Computed values

crystal & symmetry & system & functional & isotropic ¹¹B hyperfine coupling constant [MHz] & axial part b of the boron-11 hyperfine tensor (where A∥ = a + 2b) [MHz] & boron-11 quadrupole coupling constant (QCC) [MHz] & ∫(ρ↑ − ρ↓) dV over the atom's Voronoi cell [electrons] \\
\hline
BN & F$\bar{4}$3m, no. 216 & boron-on-nitrogen antisite defect, charge -1, spin 1/2, about C3v symmetry, nucleus: B with 4 N at 1.56 to 1.57 Å, 4.02 Å from the atom with the most spin, mean of 3 alike & PBEsol on HSE06 geometries & 9.17 & 1.62 & -0.09 & 0.012 \\